Calculated properties

DFT (r2SCAN) gives MoRh3 [P63/mmc] (cell parameters taken from MoCo3) (remark: doubtful) a density of states N(E) averaged over approximately E_F ± 0.2 eV of 0.600 states/eV per atom.

MS2 predicts that a sheet of AgGaSSe has a density of states N(E) averaged over approximately E_F ± 0.2 eV of 0.721 states/eV per atom.

DFT-PBEsol predicts that GeSn6C [Pm] has a density of states N(E) averaged over approximately E_F ± 0.2 eV of 0.249 states/eV per atom.

rVV10 gives Ge2InSbTe5 [P3m1] (+1.5% [1-100] uniaxial strain) (remark: doubtful) a density of states N(E) averaged over approximately E_F ± 0.2 eV of 0.326 states/eV per atom.

AM05+U predicts that Ba2TiPbO6 [P4/mmm] (remark: doubtful) has a density of states N(E) averaged over approximately E_F ± 0.2 eV of 0.036 states/eV per atom.

LAK gives Fe2CoNi [Pmmm] (+3% biaxial strain in the (100) plane) a density of states N(E) averaged over approximately E_F ± 0.2 eV of 0.558 states/eV per atom, an average Fermi velocity of 4.413 10⁵ m/s, a spin polarisation near the Fermi level of -57.39 % and a max. atomic spin moment m_s of 2.957 Bohr magnetons.

DFT (LDA) gives Cu5NiSn2 [Pmm2] (+2.4% uniaxial strain along [001], other dimensions held) a density of states N(E) averaged over approximately E_F ± 0.2 eV of 0.339 states/eV per atom and a uniaxial tensile stress (negative in compression) of 3.579 GPa.

DFT (r2SCAN) gives SnGeSi [P3m1] (-2% [11-20] uniaxial strain) a density of states N(E) averaged over approximately E_F ± 0.2 eV of 0.021 states/eV per atom, an E_strain of 3.599 meV atom⁻¹ and a uniaxial tensile stress (negative in compression) of -2.276 GPa.

DFT-PBE predicts that VNbCN [P-6m2] has a density of states N(E) averaged over approximately E_F ± 0.2 eV of 0.529 states/eV per atom and an average Fermi velocity of 4.551 10⁵ m/s.

DFT-PBE predicts that TiIn [P4/mmm] (+1.5% [100] uniaxial strain) has a density of states N(E) averaged over approximately E_F ± 0.2 eV of 0.837 states/eV per atom, an average Fermi velocity of 3.577 10⁵ m/s, an E_strain of 1.745 meV atom⁻¹ and a uniaxial tensile stress (negative in compression) of 1.982 GPa.

DFT-PBE gives silicon-II (+1.5% [110] uniaxial strain) a density of states N(E) averaged over approximately E_F ± 0.2 eV of 0.350 states/eV per atom, an average Fermi velocity of 12.75 10⁵ m/s, an E_strain of 2.196 meV atom⁻¹ and a uniaxial tensile stress (negative in compression) of 2.643 GPa.

DFT-PBEsol predicts that SbBN2 [R3m] (-2.4% biaxial strain in the (0001) plane) has a density of states N(E) averaged over approximately E_F ± 0.2 eV of 0.212 states/eV per atom, an average Fermi velocity of 5.220 10⁵ m/s and a mean in-plane normal stress in the tension-positive convention of -14.15 GPa.